Computed values

Within r²SCAN, the (10-110) surface of Hf4TaC5 (space group R-3m) is found to have an oxygen adsorption energy calculated with the r²SCAN functional of -0.047 eV.